[r²SCAN] rhombohedral AgAu₂Ba₆Rh (No. 146): number of electrons in occupied 5d states per Au atom = 9.9, DOS-weighted average of E − E_F over occupied Au 5d states = -4.72 eV
[r2SCAN+rVV10] Rb4IBr3 (I4/mmm): number of electrons in occupied 4p states per Rb atom = 6.0, barycentre of the filled part of the Rb 4p band referenced to the valence band edge E_v = -8.99 eV, number of electrons in occupied 5p states per I atom = 5.7, barycentre of the filled part of the I 5p band referenced to the valence band edge E_v = -0.29 eV, number of electrons in occupied 4p states per Br atom = 5.8, barycentre of the filled part of the Br 4p band referenced to the valence band edge E_v = -0.56 eV
[r²SCAN] tetragonal Au₅La₈Rh (No. 82): number of electrons in occupied 5d states per La atom = 2.2, DOS-weighted average of E − E_F over occupied La 5d states = -1.95 eV, number of electrons in occupied 4f states per La atom = 0.2, DOS-weighted average of E − E_F over occupied La 4f states = -1.98 eV, number of electrons in occupied 4d states per Rh atom = 8.3, DOS-weighted average of E − E_F over occupied Rh 4d states = -2.82 eV
[r2SCAN+U] monoclinic NpO₄Ta (No. 13): number of electrons in occupied 2p states per O atom = 4.8, barycentre of the filled part of the O 2p band referenced to the valence band edge E_v = -5.00 eV
[r²SCAN] tetragonal Ir₂MnTi (No. 123): number of electrons in occupied 3d states per Ti atom = 2.8, DOS-weighted average of E − E_F over occupied Ti 3d states = -3.01 eV, number of electrons in occupied 3d states per Mn atom = 5.5, DOS-weighted average of E − E_F over occupied Mn 3d states = -3.10 eV, number of electrons in occupied 5d states per Ir atom = 8.0, DOS-weighted average of E − E_F over occupied Ir 5d states = -3.34 eV
[r²SCAN] tetragonal MoNbPt₁₄ (No. 123): number of electrons in occupied 4d states per Nb atom = 4.0, DOS-weighted average of E − E_F over occupied Nb 4d states = -3.97 eV, number of electrons in occupied 4d states per Mo atom = 5.0, DOS-weighted average of E − E_F over occupied Mo 4d states = -3.62 eV, number of electrons in occupied 5d states per Pt atom = 8.9, DOS-weighted average of E − E_F over occupied Pt 5d states = -3.59 eV
[r2SCAN+rVV10] monoclinic Pu₂Se₆TeTl₂ (No. 12): number of electrons in occupied 5s states per Te atom = 2.0, barycentre of the filled part of the Te 5s band referenced to the valence band edge E_v = -11.66 eV, number of electrons in occupied 5p states per Te atom = 3.1, number of electrons in occupied 4p states per Se atom = 4.4, barycentre of the filled part of the Se 4p band referenced to the valence band edge E_v = -2.55 eV
[r2SCAN+U] monoclinic Cs₂F₃MnO₄S (No. 14): number of electrons in occupied 5p states per Cs atom = 6.0, barycentre of the filled part of the Cs 5p band referenced to the valence band edge E_v = -6.31 eV, number of electrons in occupied 3d states per Mn atom = 4.8, barycentre of the filled part of the Mn 3d band referenced to the valence band edge E_v = -3.57 eV, number of electrons in occupied 3p states per S atom = 1.2, barycentre of the filled part of the S 3p band referenced to the valence band edge E_v = -6.40 eV
[r²SCAN] rhombohedral BaMg₁₇Y (No. 160): number of electrons in occupied 5p states per Ba atom = 6.0, DOS-weighted average of E − E_F over occupied Ba 5p states = -13.69 eV, number of electrons in occupied 4d states per Y atom = 2.7, DOS-weighted average of E − E_F over occupied Y 4d states = -1.06 eV
[r²SCAN] Ni3AuGa2 (P4/mmm): number of electrons in occupied 3d states per Ni atom = 8.9, DOS-weighted average of E − E_F over occupied Ni 3d states = -1.86 eV, number of electrons in occupied 5d states per Au atom = 9.7, DOS-weighted average of E − E_F over occupied Au 5d states = -4.71 eV, number of electrons in occupied 4s states per Ga atom = 1.1, DOS-weighted average of E − E_F over occupied Ga 4s states = -7.75 eV
[r²SCAN] MnNi4In (F-43m): number of electrons in occupied 3d states per Mn atom = 5.6, DOS-weighted average of E − E_F over occupied Mn 3d states = -3.07 eV, number of electrons in occupied 3d states per Ni atom = 8.9, DOS-weighted average of E − E_F over occupied Ni 3d states = -2.04 eV, number of electrons in occupied 5s states per In atom = 1.3, DOS-weighted average of E − E_F over occupied In 5s states = -7.03 eV
[r²SCAN] MnCu4Zn3 (R-3m): number of electrons in occupied 3d states per Mn atom = 5.6, DOS-weighted average of E − E_F over occupied Mn 3d states = -3.25 eV, number of electrons in occupied 3d states per Cu atom = 9.8, DOS-weighted average of E − E_F over occupied Cu 3d states = -3.40 eV, number of electrons in occupied 3d states per Zn atom = 10, DOS-weighted average of E − E_F over occupied Zn 3d states = -7.65 eV
[r²SCAN] tetragonal Ag₃Ca₂Y (No. 123): number of electrons in occupied 4d states per Y atom = 2.3, DOS-weighted average of E − E_F over occupied Y 4d states = -1.88 eV, number of electrons in occupied 4d states per Ag atom = 9.8, DOS-weighted average of E − E_F over occupied Ag 4d states = -5.11 eV
[r2SCAN+U] trigonal BH₂MnO₆P (No. 152): number of electrons in occupied 3d states per Mn atom = 5.2, barycentre of the filled part of the Mn 3d band referenced to the valence band edge E_v = -1.83 eV, number of electrons in occupied 1s states per H atom = 0.3, barycentre of the filled part of the H 1s band referenced to the valence band edge E_v = -7.57 eV, number of electrons in occupied 2p states per B atom = 1.1, barycentre of the filled part of the B 2p band referenced to the valence band edge E_v = -7.26 eV
[r2SCAN+U] monoclinic F₆GaNiPd (No. 15): number of electrons in occupied 3d states per Ni atom = 8.1, barycentre of the filled part of the Ni 3d band referenced to the valence band edge E_v = -4.70 eV, number of electrons in occupied 4d states per Pd atom = 9.0, barycentre of the filled part of the Pd 4d band referenced to the valence band edge E_v = -0.98 eV, number of electrons in occupied 4s states per Ga atom = 0.4, barycentre of the filled part of the Ga 4s band referenced to the valence band edge E_v = -9.36 eV
[r²SCAN] monoclinic Rh₃Sc₂Zn₂ (No. 12): number of electrons in occupied 3d states per Sc atom = 1.8, DOS-weighted average of E − E_F over occupied Sc 3d states = -2.41 eV, number of electrons in occupied 4d states per Rh atom = 8.6, DOS-weighted average of E − E_F over occupied Rh 4d states = -2.38 eV, number of electrons in occupied 3d states per Zn atom = 10, DOS-weighted average of E − E_F over occupied Zn 3d states = -7.20 eV
[r2SCAN+rVV10] monoclinic PPd₂Sr₈ (No. 12): number of electrons in occupied 4d states per Pd atom = 9.7, DOS-weighted average of E − E_F over occupied Pd 4d states = -2.88 eV, number of electrons in occupied 3p states per P atom = 5.0, DOS-weighted average of E − E_F over occupied P 3p states = -2.30 eV
[r²SCAN] triclinic AmLa₃Li₂O₁₂Sb₂ (No. 1): number of electrons in occupied 2p states per O atom = 4.9, barycentre of the filled part of the O 2p band referenced to the valence band edge E_v = -3.32 eV
[r²SCAN] tetragonal GaNbNiRu (No. 119): number of electrons in occupied 4d states per Nb atom = 4.2, DOS-weighted average of E − E_F over occupied Nb 4d states = -3.14 eV, number of electrons in occupied 3d states per Ni atom = 8.8, DOS-weighted average of E − E_F over occupied Ni 3d states = -2.31 eV, number of electrons in occupied 4d states per Ru atom = 7.4, DOS-weighted average of E − E_F over occupied Ru 4d states = -2.77 eV
[r²SCAN] monoclinic LiNa₄O₆Os (No. 12): number of electrons in occupied 5d states per Os atom = 4.8, barycentre of the filled part of the Os 5d band referenced to the valence band edge E_v = -6.21 eV, number of electrons in occupied 2p states per O atom = 5.0, barycentre of the filled part of the O 2p band referenced to the valence band edge E_v = -3.17 eV
[r2SCAN+rVV10] orthorhombic AgCsLuTe₃ (No. 63): number of electrons in occupied 5p states per Cs atom = 6.0, DOS-weighted average of E − E_F over occupied Cs 5p states = -8.34 eV, number of electrons in occupied 4d states per Ag atom = 9.8, DOS-weighted average of E − E_F over occupied Ag 4d states = -4.05 eV, number of electrons in occupied 5d states per Lu atom = 2.1, number of electrons in occupied 4f states per Lu atom = 14
[r2SCAN+rVV10] triclinic C₈H₆F₃IO₆S (No. 2): number of electrons in occupied 3p states per S atom = 1.4, barycentre of the filled part of the S 3p band referenced to the valence band edge E_v = -6.06 eV, number of electrons in occupied 5p states per I atom = 3.7, barycentre of the filled part of the I 5p band referenced to the valence band edge E_v = -3.08 eV, number of electrons in occupied 2p states per F atom = 5.1, barycentre of the filled part of the F 2p band referenced to the valence band edge E_v = -5.62 eV
[r2SCAN+U] cubic BaO₃V: number of electrons in occupied 5p states per Ba atom = 5.9, DOS-weighted average of E − E_F over occupied Ba 5p states = -11.55 eV, number of electrons in occupied 3d states per V atom = 3.0, DOS-weighted average of E − E_F over occupied V 3d states = -3.83 eV, number of electrons in occupied 2p states per O atom = 5.0, DOS-weighted average of E − E_F over occupied O 2p states = -3.85 eV
[r²SCAN] rhombohedral Ba₆CaSr₈ (No. 148): number of electrons in occupied 5p states per Ba atom = 6.0, barycentre of the filled part of the Ba 5p band referenced to the valence band edge E_v = -14.73 eV
[r²SCAN] HfTaFe2 (Fm-3m): number of electrons in occupied 5d states per Hf atom = 3.2, DOS-weighted average of E − E_F over occupied Hf 5d states = -2.75 eV, number of electrons in occupied 5d states per Ta atom = 4.0, DOS-weighted average of E − E_F over occupied Ta 5d states = -2.67 eV, number of electrons in occupied 3d states per Fe atom = 6.9, DOS-weighted average of E − E_F over occupied Fe 3d states = -2.05 eV
[r²SCAN] orthorhombic CsO₃TiTl (No. 63): number of electrons in occupied 3d states per Ti atom = 2.0, barycentre of the filled part of the Ti 3d band referenced to the valence band edge E_v = -2.76 eV, number of electrons in occupied 2p states per O atom = 4.9, barycentre of the filled part of the O 2p band referenced to the valence band edge E_v = -2.21 eV
[r2SCAN+rVV10] triclinic Br₄I₂K₂Ta (No. 2): number of electrons in occupied 3p states per K atom = 6.0, barycentre of the filled part of the K 3p band referenced to the valence band edge E_v = -14.40 eV, number of electrons in occupied 5d states per Ta atom = 3.5, number of electrons in occupied 5p states per I atom = 5.4, barycentre of the filled part of the I 5p band referenced to the valence band edge E_v = -2.86 eV, number of electrons in occupied 4p states per Br atom = 5.4
[r²SCAN] Hf3Ru3SiP2 (P-62m): number of electrons in occupied 5d states per Hf atom = 3.1, DOS-weighted average of E − E_F over occupied Hf 5d states = -3.51 eV, number of electrons in occupied 4d states per Ru atom = 7.4, DOS-weighted average of E − E_F over occupied Ru 4d states = -3.05 eV, number of electrons in occupied 3p states per Si atom = 2.8, DOS-weighted average of E − E_F over occupied Si 3p states = -4.43 eV
[r²SCAN] rhombohedral Al₉LaMg₂ (No. 166): number of electrons in occupied 5d states per La atom = 2.5, DOS-weighted average of E − E_F over occupied La 5d states = -2.23 eV, number of electrons in occupied 4f states per La atom = 0.2, DOS-weighted average of E − E_F over occupied La 4f states = -1.39 eV, number of electrons in occupied 3p states per Al atom = 2.3, DOS-weighted average of E − E_F over occupied Al 3p states = -3.74 eV
[r²SCAN] monoclinic Au₂O₆S (No. 7): number of electrons in occupied 5d states per Au atom = 8.8, barycentre of the filled part of the Au 5d band referenced to the valence band edge E_v = -3.90 eV, number of electrons in occupied 3p states per S atom = 1.2, barycentre of the filled part of the S 3p band referenced to the valence band edge E_v = -7.91 eV, number of electrons in occupied 2p states per O atom = 4.8, barycentre of the filled part of the O 2p band referenced to the valence band edge E_v = -4.15 eV
[r2SCAN+rVV10] monoclinic CrCuSrTe₃ (No. 11): number of electrons in occupied 3d states per Cu atom = 9.8, barycentre of the filled part of the Cu 3d band referenced to the valence band edge E_v = -2.76 eV, number of electrons in occupied 3d states per Cr atom = 4.8, barycentre of the filled part of the Cr 3d band referenced to the valence band edge E_v = -2.84 eV, number of electrons in occupied 5s states per Te atom = 1.8, barycentre of the filled part of the Te 5s band referenced to the valence band edge E_v = -11.69 eV
[r2SCAN+rVV10] Ac4SbBr5 (C2/m): number of electrons in occupied 5p states per Sb atom = 3.5, DOS-weighted average of E − E_F over occupied Sb 5p states = -3.04 eV, number of electrons in occupied 4p states per Br atom = 5.2, DOS-weighted average of E − E_F over occupied Br 4p states = -5.49 eV